HfTe2 (Fd-3m), (001) surface, 8.4 Å film / PBEsol / vacuum work function 5.00 eV
GeBiSbTe4 (R3m), sheet, 2 layers / LDA (remark: doubtful) / vacuum work function 5.37 eV
Au (Im-3m), (111) surface, 13.1 Å film / PBEsol / vacuum work function 5.06 eV; vs measured: Au (fcc, Fm-3m): work function = 5.26 eV (single crystal, (111) face)
monoclinic YNbSe4 (P2/m), two-dimensional (2D) nanosheet, 2 monolayers / optB88-vdW / vacuum work function 5.97 eV
tetragonal SnCuO2 (P4mm), two-dimensional (2D) nanosheet, 3 monolayers / LDA (remark: doubtful) / vacuum work function 5.34 eV
hexagonal MnCo(11-20) surface (P-6m2), 7.3 Å thin film / PBE (remark: doubtful) / vacuum work function 4.43 eV
orthorhombic TiTaW2(010) surface (Cmm2), 9.2 Å thin film / PBE / vacuum work function 4.69 eV
Ru2NiCu (R-3m), (11-20) surface, 6.5 Å film / PBE / vacuum work function 4.24 eV
FeSi-type PtGa(001) surface, 9.9 Å thin film / PBEsol / vacuum work function 4.70 eV
orthorhombic Ba2AlAs(010) surface (Amm2), 12.7 Å thin film / PBE / vacuum work function 2.84 eV
orthorhombic VPtNi(010) surface (Imm2), 5.5 Å thin film / PBEsol / vacuum work function 4.58 eV
rhombohedral LaNi2Si(11-20) surface (R-3m), 4.0 Å thin film / r2SCAN / vacuum work function 3.57 eV
cubic AuCd3(111) surface (Pm-3m), 4.9 Å thin film / PBEsol / vacuum work function 4.19 eV
In, (001) surface slab, about 13 Å thick, with titanium in place of the outermost indium / PBE / vacuum work function 3.54 eV
rhombohedral TlGaSeTe (R3m), two-dimensional (2D) nanosheet, 4 monolayers / PBE+D3(BJ) (remark: doubtful) / vacuum work function 5.75 eV
trigonal Sn3SeTe2(10-10) surface (P-3m1), 3.8 Å thin film / PBEsol / vacuum work function 4.37 eV
Pd2Au3, (100) surface slab, slab thickness ca. 8 Å, Miller indices {211} in the underlying cubic lattice, Co substitution at the outermost Pd positions / PBE / vacuum work function 4.62 eV
hcp Sc(10-10) surface, 11.5 Å thin film / PBE / vacuum work function 3.53 eV; vs measured: Sc (hcp, P63/mmc): work function = 3.5 eV
Pt2GeSi, (001) surface slab, with a thickness of about 11 Å, orientation given in the ordered crystal's own axes / PBEsol / vacuum work function 4.69 eV
cubic TiH2(111) surface, 12.8 Å thin film / PBEsol / vacuum work function 4.25 eV
tetragonal CaNiGeH(100) surface (P4/nmm), 7.9 Å thin film / PBE / vacuum work function 3.22 eV
HfCoNiSi2 (I-4m2), (100) surface, 5.5 Å film / PBEsol / vacuum work function 4.66 eV
rhombohedral MoSeTe (R3m), two-dimensional (2D) nanosheet, 4 monolayers / optB86b-vdW (remark: doubtful) / vacuum work function 5.59 eV
trigonal Ti3CN2(10-10) surface (P-3m1), 10.5 Å thin film / r2SCAN / vacuum work function 3.91 eV